{"compound": "ordered Ga0.5Al0.5N", "space_group": "C2", "method": "HSE06@PBE", "calculated Eg^dir [eV]": 3.427}
{"compound": "WC-type NbN", "space_group": "P-6m2", "method": "DFT (PBEsol)", "remark": "without LO-TO splitting", "highest phonon wavenumber at q = 0 (without LO–TO splitting) [cm⁻¹]": 548}